Simulation summary

| compound | space group | method | result |
|---|---|---|---|
| Mn2RuIr9 | P4/mmm | DFT (r2SCAN) | orbital-resolved DOS at EF for Mn 3d (eV⁻¹ per Mn atom) 0.49; orbital-resolved DOS at EF for Ru 4d (eV⁻¹ per Ru atom) 0.78; orbital-resolved DOS at EF for Ir 5d (eV⁻¹ per Ir atom) 0.75 |
| orthorhombic BaTeSe | Imm2 | r2SCAN+rVV10 | orbital-resolved DOS at EF for Ba 5d (eV⁻¹ per Ba atom) 0.020; orbital-resolved DOS at EF for Te 5s (eV⁻¹ per Te atom) 0.009; orbital-resolved DOS at EF for Te 5p (eV⁻¹ per Te atom) 0.37; orbital-resolved DOS at EF for Se 4p (eV⁻¹ per Se atom) 0.16 |
| monoclinic PaCe2Rb3S6 | C2/m | r2SCAN+rVV10 | orbital-resolved DOS at EF for Ce 5d (eV⁻¹ per Ce atom) 0.72; orbital-resolved DOS at EF for Ce 4f (eV⁻¹ per Ce atom) 0.97; orbital-resolved DOS at EF for Pa 6d (eV⁻¹ per Pa atom) 0.61; orbital-resolved DOS at EF for Pa 5f (eV⁻¹ per Pa atom) 2.00; orbital-resolved DOS at EF for S 3p (eV⁻¹ per S atom) 0.046 |
| La3Pd2Al4 | C2/m | DFT (r2SCAN) | orbital-resolved DOS at EF for La 5d (eV⁻¹ per La atom) 0.49; orbital-resolved DOS at EF for La 4f (eV⁻¹ per La atom) 0.060; orbital-resolved DOS at EF for Pd 4d (eV⁻¹ per Pd atom) 0.11; orbital-resolved DOS at EF for Al 3p (eV⁻¹ per Al atom) 0.33 |
| monoclinic Sn5Sr4Si2 | P2/m | DFT (r2SCAN) | orbital-resolved DOS at EF for Sr 4d (eV⁻¹ per Sr atom) 0.42; orbital-resolved DOS at EF for Sn 5s (eV⁻¹ per Sn atom) 0.060; orbital-resolved DOS at EF for Sn 5p (eV⁻¹ per Sn atom) 0.37; orbital-resolved DOS at EF for Si 3p (eV⁻¹ per Si atom) 0.30 |
| monoclinic In2Zn3Ba2 | C2/m | DFT (r2SCAN) | orbital-resolved DOS at EF for Ba 5d (eV⁻¹ per Ba atom) 1.07; orbital-resolved DOS at EF for Zn 3d (eV⁻¹ per Zn atom) 0.009; orbital-resolved DOS at EF for In 5s (eV⁻¹ per In atom) 0.051; orbital-resolved DOS at EF for In 5p (eV⁻¹ per In atom) 0.70 |
| tetragonal Zn2Pt9Zr | P4/mmm | DFT (r2SCAN) | orbital-resolved DOS at EF for Zr 4d (eV⁻¹ per Zr atom) 0.32; orbital-resolved DOS at EF for Pt 5d (eV⁻¹ per Pt atom) 0.75; orbital-resolved DOS at EF for Zn 3d (eV⁻¹ per Zn atom) 0.012 |
| monoclinic Sn2ZnCa8 | C2/m | DFT (r2SCAN) | orbital-resolved DOS at EF for Ca 3d (eV⁻¹ per Ca atom) 0.36; orbital-resolved DOS at EF for Zn 3d (eV⁻¹ per Zn atom) 0.007; orbital-resolved DOS at EF for Sn 5s (eV⁻¹ per Sn atom) 0.006; orbital-resolved DOS at EF for Sn 5p (eV⁻¹ per Sn atom) 0.12 |
| cubic SnCu4Ti | F-43m | DFT (r2SCAN) | orbital-resolved DOS at EF for Ti 3d (eV⁻¹ per Ti atom) 1.57; orbital-resolved DOS at EF for Cu 3d (eV⁻¹ per Cu atom) 0.068; orbital-resolved DOS at EF for Sn 5s (eV⁻¹ per Sn atom) 0.024; orbital-resolved DOS at EF for Sn 5p (eV⁻¹ per Sn atom) 0.16 |
| rhombohedral Np3UTl3S8 | R-3m | r2SCAN+rVV10 | orbital-resolved DOS at EF for S 3p (eV⁻¹ per S atom) 0.051 |
| hexagonal Ga3Ir2RhMg3 | P-62m | DFT (r2SCAN) | orbital-resolved DOS at EF for Rh 4d (eV⁻¹ per Rh atom) 0.41; orbital-resolved DOS at EF for Ir 5d (eV⁻¹ per Ir atom) 0.41; orbital-resolved DOS at EF for Ga 4s (eV⁻¹ per Ga atom) 0.075; orbital-resolved DOS at EF for Ga 4p (eV⁻¹ per Ga atom) 0.44 |
| monoclinic AuNi2La4 | Cc | DFT (r2SCAN) | orbital-resolved DOS at EF for La 5d (eV⁻¹ per La atom) 1.00; orbital-resolved DOS at EF for La 4f (eV⁻¹ per La atom) 0.10; orbital-resolved DOS at EF for Ni 3d (eV⁻¹ per Ni atom) 0.27; orbital-resolved DOS at EF for Au 5d (eV⁻¹ per Au atom) 0.074 |